compound	space group	system	theory	remark	result
wurtzite gallium mononitride	P63mc	nitrogen vacancy defect, charge 0, spin 1/2, about Cs symmetry, nucleus: Ga with 3 N at 1.94 to 2.00 Å, 2.96 Å from the atom with the most spin	r2SCAN on HSE06 geometries	-	⁶⁹Ga nuclear quadrupole coupling eQV_zz/h 23.7 MHz; site spin magnetisation (Voronoi-cell integration) 0.126 electrons
indium gallium zinc oxide (InGaZnO4)	P2/m	platinum on the gallium site, Ga and Zn ordered in rows, charge 0, spin 1/2, about Cs symmetry, nucleus: Ga with 5 O at 1.88 to 2.14 Å, 5.46 Å from the atom with the most spin	DD-PBE0 on HSE06 geometries	-	⁶⁹Ga nuclear quadrupole coupling eQV_zz/h 7.12 MHz; site spin magnetisation (Voronoi-cell integration) 0.001 electrons
β-Ga2O3	C2/m	F on O's site next to N on O's site, charge +1, spin 1/2, on the O site with 3 Ga at a mean 1.91 Å and the O site with 3 Ga at a mean 1.87 Å, about C1 symmetry, nucleus: Ga with 1 N at 1.93 Å and 4 O at 1.94 to 2.08 Å, 1.93 Å from the atom with the most spin	DD-PBE0 on HSE06 geometries	the sign means little, as η is near 1	⁶⁹Ga nuclear quadrupole coupling eQV_zz/h -38.5 MHz